Y3AuNiCuAl3 (space group P-6) by r2SCAN → intrinsic resistivity at 300 K 34.3 micro-ohm cm
HfVInC (space group P-3m1), with the lattice vectors of TiVInC by r2SCAN → intrinsic resistivity at 300 K 55.1 micro-ohm cm
SrIn2Ag3 (space group P6/mmm) by r2SCAN → intrinsic resistivity at 300 K 30.2 micro-ohm cm
TiPdAg2 (space group Pmmn) by r2SCAN → intrinsic resistivity at 300 K 31.8 micro-ohm cm
Co3NiSi8 (space group Pm-3m), (110) in-plane biaxial strain of +1.5% by r2SCAN → intrinsic resistivity at 300 K 9.0 micro-ohm cm
TaRh4Al5 (space group P4/mmm) by PBEsol → intrinsic resistivity at 300 K 13.5 micro-ohm cm
HfAgInSn (space group Pmmm) by r2SCAN → intrinsic resistivity at 300 K 16.6 micro-ohm cm
SrCuZn2Sn (space group Imm2), on the lattice of SrAuZn2Sn by PBEsol → intrinsic resistivity at 300 K 22.3 micro-ohm cm
Sr2AuZn (space group Amm2) by r2SCAN → intrinsic resistivity at 300 K 26.0 micro-ohm cm
TiAu2Sn (space group P4/mmm) by PBEsol → intrinsic resistivity at 300 K 29.9 micro-ohm cm
Sc2SbS (space group P-6m2) by r2SCAN → intrinsic resistivity at 300 K 32.8 micro-ohm cm
Ta2SiP (space group P4mm), with the lattice vectors of W2SiP by r2SCAN → intrinsic resistivity at 300 K 19.6 micro-ohm cm